crystal, system, functional, remark, result
OH-terminated amorphous HfO₂ (6.7 OH nm⁻²), "MoO2Cl2 adsorbed on a full inhibitor layer of trimethoxy(propyl)silane (bound by Si(nPr)(OMe)3 + H* → SiC5H13O2* + CH4O; 2.5 per nm²), less one molecule per cell,, 1.19 nm² surface unit cell", transition-state theory on r2SCAN+rVV10, not checked against measurements; one patch of a glass that a learned potential made; with estimated vibrations, "Arrhenius activation energy for molecular desorption (400 °C) 1.52 eV; log10 of the prefactor of molecular desorption in s⁻¹ at 400 °C 17.2; lg(k_des/s⁻¹), molecular desorption, T = 250 °C 2.5; lg(k_des/s⁻¹), molecular desorption, T = 400 °C 5.8; lg(k_des/s⁻¹), molecular desorption, T = 550 °C 7.9"
bare molybdenum(110), "dicarbonyl(methylcyclopentadienyl)(nitrosyl)molybdenum adsorbed on a full inhibitor layer of bis(dimethylamino)dimethylsilane (bound by SiMe2(NMe2)2 → SiC6H17N2* + ½ H2; 2.0 per nm²), less one molecule per cell,, 1.54 nm² surface unit cell", transition-state theory on rev-vdW-DF2//r2SCAN+rVV10, not checked against measurements; the adsorbed molecule has taken so much charge that it has all but reacted; with estimated vibrations, "Arrhenius activation energy for molecular desorption (250 °C) 6.08 eV; lg(k_des/s⁻¹), molecular desorption, T = 150 °C -51.1; lg(k_des/s⁻¹), molecular desorption, T = 250 °C -37.2; lg(k_des/s⁻¹), molecular desorption, T = 350 °C -27.8"
OH-terminated amorphous Al₂O₃ (7.2 OH nm⁻²), "MoO2Cl2 adsorbed on a full inhibitor layer of hexamethyldisilazane (bound by SiMe3(NHSiMe3) + H* → SiC3H9* + SiC3H11N; 2.7 per nm²), less one molecule per cell,, 1.11 nm² surface unit cell", transition-state theory on rev-vdW-DF2//r2SCAN+rVV10, not checked against measurements; one patch of a glass that a learned potential made; the slab has a lower form; with estimated vibrations, "Arrhenius activation energy for molecular desorption (400 °C) 0.95 eV; lg(k_des/s⁻¹), molecular desorption, T = 250 °C 8.6; lg(k_des/s⁻¹), molecular desorption, T = 400 °C 10.7; lg(k_des/s⁻¹), molecular desorption, T = 550 °C 12.0"
bare W(110), "SiH3(NSi2H6) adsorbed on a full inhibitor layer of (dimethylamino)trimethylsilane (bound by SiMe3(NMe2) → SiC5H14N* + ½ H2; 2.0 per nm²), less one molecule per cell,, 1.48 nm² cell", transition-state theory on optB88-vdW//r2SCAN+rVV10, not checked against measurements; with estimated vibrations, "Arrhenius activation energy for molecular desorption (250 °C) 5.56 eV; lg(k_des/s⁻¹), molecular desorption, T = 150 °C -44.7; lg(k_des/s⁻¹), molecular desorption, T = 250 °C -32.0; lg(k_des/s⁻¹), molecular desorption, T = 350 °C -23.4"
"model SiOCH: methylated a-SiO₂, 2.8 Si-CH₃ nm⁻², 1.4 OH nm⁻²", "H2 adsorbed on a full inhibitor layer of CF3COOH (bound by CF3COOH + OH* → C2O2F3* + H2O; 0.7 per nm²), 1.45 nm² surface unit cell", transition-state theory on optB88-vdW//r2SCAN+rVV10, r2SCAN+rVV10 missed its lab check on layers' densities and losses; one patch of a glass that a learned potential made; the slab may have a lower form, "Arrhenius activation energy for molecular desorption (250 °C) 0.05 eV; lg(k_des/s⁻¹), molecular desorption, T = 150 °C 11.4; lg(k_des/s⁻¹), molecular desorption, T = 250 °C 11.5; lg(k_des/s⁻¹), molecular desorption, T = 350 °C 11.6; lg(k_des/s⁻¹), molecular desorption, T = 450 °C 11.6"
bare platinum(111), "bis(dimethylamino)dimethylsilane adsorbed, 1.07 nm² surface unit cell", transition-state theory on optB88-vdW//r2SCAN+rVV10, not checked against measurements; its electronic state is in doubt, "Arrhenius activation energy for molecular desorption (250 °C) 1.58 eV; lg(k_des/s⁻¹), molecular desorption, T = 150 °C 1.9; lg(k_des/s⁻¹), molecular desorption, T = 250 °C 5.6; lg(k_des/s⁻¹), molecular desorption, T = 350 °C 8.0; lg(k_des/s⁻¹), molecular desorption, T = 450 °C 9.7"
amorphous Si₃N₄ surface with 4.3 NH₂ nm⁻² and 4.3 NH nm⁻², "MoCl5 adsorbed on a full inhibitor layer of trichloro(propyl)silane (bound by Si(nPr)Cl3 + H* → SiC3H7Cl2* + HCl; 2.6 per nm²), 1.16 nm² surface unit cell", transition-state theory on rev-vdW-DF2//r2SCAN+rVV10, not checked against measurements; one patch of a glass that a learned potential made; the slab has a lower form; with estimated vibrations, "Arrhenius activation energy for molecular desorption (400 °C) 0.53 eV; lg(k_des/s⁻¹), molecular desorption, T = 250 °C 11.4; lg(k_des/s⁻¹), molecular desorption, T = 400 °C 12.6"
bare Ru(0001), "HfCl4 adsorbed on a full inhibitor layer of trichloro(propyl)silane (bound by Si(nPr)Cl3 → SiC3H7Cl* + 2 Cl*; 1.3 per nm²), less one molecule per cell,, 1.57 nm² cell", transition-state theory on rev-vdW-DF2//r2SCAN+rVV10, not checked against measurements; with estimated vibrations, "Arrhenius activation energy for molecular desorption (250 °C) 2.44 eV; lg(k_des/s⁻¹), molecular desorption, T = 150 °C -11.5; lg(k_des/s⁻¹), molecular desorption, T = 250 °C -5.9; lg(k_des/s⁻¹), molecular desorption, T = 350 °C -2.2"
bare copper(111), "HfCl4 adsorbed on a full inhibitor layer of benzotriazole (bound by benzotriazole → C6H4N3* + ½ H2; 4.7 per nm²), less one molecule per cell,, 1.48 nm² surface unit cell", transition-state theory on optB88-vdW//r2SCAN+rVV10, "not checked against measurements; the inhibitors move aside, over an unknown barrier; with estimated vibrations", "Arrhenius activation energy for molecular desorption (250 °C) 1.25 eV; lg(k_des/s⁻¹), molecular desorption, T = 150 °C 1.9; lg(k_des/s⁻¹), molecular desorption, T = 250 °C 4.8; lg(k_des/s⁻¹), molecular desorption, T = 350 °C 6.7"
OH-terminated amorphous InGaZnO₄ (6.9 OH nm⁻²), "MoO2Cl2 adsorbed on a full inhibitor layer of (dimethylamino)trimethylsilane (bound by SiMe3(NMe2) + H* → SiC3H9* + C2H7N; 3.4 per nm²), less one molecule per cell,, 1.16 nm² surface unit cell", transition-state theory on optB88-vdW//r2SCAN+rVV10, not checked against measurements; one patch of a glass that a learned potential made; the slab has a lower form; with estimated vibrations, "Arrhenius activation energy for molecular desorption (400 °C) 1.23 eV; lg(k_des/s⁻¹), molecular desorption, T = 250 °C 5.0; lg(k_des/s⁻¹), molecular desorption, T = 400 °C 7.7; lg(k_des/s⁻¹), molecular desorption, T = 550 °C 9.4"
O-Ru(EtCp)* on amorphous Ta₂O₅ (4.7 OH nm⁻²) formed from Ru(EtCp)2 and O-H* by EtCpH elimination, "H2 adsorbed, 1.27 nm² surface unit cell", transition-state theory on rev-vdW-DF2//r2SCAN+rVV10, not checked against measurements; one patch of a glass that a learned potential made; the adsorbed molecule has a nearly broken bond; the slab has a lower form, "Arrhenius activation energy for molecular desorption (250 °C) 0.29 eV; lg(k_des/s⁻¹), molecular desorption, T = 150 °C 12.1; lg(k_des/s⁻¹), molecular desorption, T = 250 °C 12.8"
"TiN (100), bare", "dichlorobis(cyclopentadienyl)hafnium adsorbed, 1.16 nm² surface unit cell", transition-state theory on optB88-vdW//r2SCAN+rVV10, not checked against measurements, "Arrhenius activation energy for molecular desorption (250 °C) 1.17 eV; lg(k_des/s⁻¹), molecular desorption, T = 150 °C 3.4; lg(k_des/s⁻¹), molecular desorption, T = 250 °C 6.1; lg(k_des/s⁻¹), molecular desorption, T = 350 °C 7.9; lg(k_des/s⁻¹), molecular desorption, T = 450 °C 9.2"
OH-covered wurtzite CoO(0001) (5.7 bridging OH/nm²) as a model for the native oxide on Co, "bis(ethylcyclopentadienyl)ruthenium adsorbed on a full inhibitor layer of aniline (bound by aniline + OH* → C6H6N* + H2O; 3.6 per nm²), less one molecule per cell,, 1.40 nm² surface unit cell", transition-state theory on optB88-vdW//r2SCAN+rVV10, not checked against measurements; the reference layer relaxed to a lower form; this method nearly closes the oxide's gap; with estimated vibrations, "Arrhenius activation energy for molecular desorption (250 °C) 1.26 eV; lg(k_des/s⁻¹), molecular desorption, T = 150 °C 3.2; lg(k_des/s⁻¹), molecular desorption, T = 250 °C 6.1; lg(k_des/s⁻¹), molecular desorption, T = 350 °C 8.0"
amorphous TiO2 with 4.1 OH per nm², "bis(ethylcyclopentadienyl)ruthenium adsorbed on a full inhibitor layer of (dimethylamino)trimethylsilane (bound by SiMe3(NMe2) + H* → SiC3H9* + C2H7N; 3.4 per nm²), less one molecule per cell,, 1.46 nm² cell", transition-state theory on r2SCAN+rVV10, not checked against measurements; one patch of a glass that a learned potential made; with estimated vibrations, "Arrhenius activation energy for molecular desorption (250 °C) 0.85 eV; log10 of the prefactor of molecular desorption in s⁻¹ at 250 °C 18.2; lg(k_des/s⁻¹), molecular desorption, T = 150 °C 8.1; lg(k_des/s⁻¹), molecular desorption, T = 250 °C 10.1; lg(k_des/s⁻¹), molecular desorption, T = 350 °C 11.4"
amorphous WO3 with 4.1 OH per nm² (a model of tungsten's native oxide), "tricarbonyl(trimethylenemethane)ruthenium adsorbed on a full inhibitor layer of butylphosphonic acid (bound by BuPO3H2 + OH* → PC4H10O3* + H2O; 1.4 per nm²), 1.46 nm² cell", transition-state theory on optB88-vdW//r2SCAN+rVV10, not checked against measurements; one patch of a glass that a learned potential made; with estimated vibrations, "Arrhenius activation energy for molecular desorption (250 °C) 0.85 eV; lg(k_des/s⁻¹), molecular desorption, T = 150 °C 7.4; lg(k_des/s⁻¹), molecular desorption, T = 250 °C 9.4; lg(k_des/s⁻¹), molecular desorption, T = 350 °C 10.7"
"NH₂/H-terminated Si(100)-(2×1) (one of each per dimer, all NH₂ on the same side of the dimer row)", "butanethiol adsorbed, 1.18 nm² surface unit cell", transition-state theory on r2SCAN+rVV10, not checked against measurements, "Arrhenius activation energy for molecular desorption (250 °C) 0.43 eV; log10 of the prefactor of molecular desorption in s⁻¹ at 250 °C 16.5; lg(k_des/s⁻¹), molecular desorption, T = 150 °C 11.4; lg(k_des/s⁻¹), molecular desorption, T = 250 °C 12.4; lg(k_des/s⁻¹), molecular desorption, T = 350 °C 13.1"